First-principles data

compound; symmetry; theory; cell length a [angstrom]; unit-cell edge length c [angstrom]; density ρ [g/cm^3]; average nearest-neighbour interatomic distance [angstrom]; observed
tetragonal TaP; I4₁md, #109; PBEsol; 3.311; 11.29; 11.38; 2.511; a = 3.319, c = 11.341 Å (NbAs type), density 10.9 g/cm³ (NbAs type)